Computed values

According to r²SCAN+rVV10 on rev-vdW-DF2 geometries, an ordered monolayer of the amine C4H11N (R-NH2 → RNH2*, R = butyl) on pristine Re(0001) (remark: this kind of calculation missed its lab check) has a packing density with the lowest energy per molecule among 3.81, 4.36 and 5.08 of 3.81 molecules/nm².